First-principles data

a collision-limit estimate on ωB97M-V//PBE0-D3(BJ) gives the gas-phase reaction SnH3(OSiMe3) → SnH3 + OSiMe3 (remark: not checked against measurements) a log10 of an upper bound on the high-pressure rate constant in s⁻¹ at 200 °C of -25.4, a log10 of an upper bound on the high-pressure rate constant in s⁻¹ at 300 °C of -17.8 and a log10 of an upper bound on the high-pressure rate constant in s⁻¹ at 400 °C of -12.4.